## Si0.5Ge0.5(100)-(2×1), with one H on each dimer atom versus amorphous SiO2 with 4.1 OH per nm², initial uptake of tricarbonyl(trimethylenemethane)ruthenium with no inhibitor, precursor pressure at the surface 10 Pa
transition-state theory on r2SCAN+rVV10 (no better than guessing on published processes) results
remark: this method missed its lab check on sticking probabilities; first steps on ideal surfaces, not a film's selectivity; one patch of a glass that a learned potential made; the limits are for a further step that takes 1 s or no time; the reference surface relaxed to a lower form; the slab has a lower form; this approach missed its lab check on selectivity; uptake on H-terminated SiGe is rough
lower bound on log10 of the ratio of the uptake rate on H-terminated SiGe to that on SiO₂ at 250 °C: -7.9
lower bound on log10 of the ratio of the uptake rate on H-terminated SiGe to that on SiO₂ at 350 °C: -6.5
upper bound of the log10 uptake rate on hydrogen-terminated SiGe relative to SiO₂ at 250 °C: -6.4
upper bound of the log10 uptake rate on hydrogen-terminated SiGe relative to SiO₂ at 350 °C: -3.2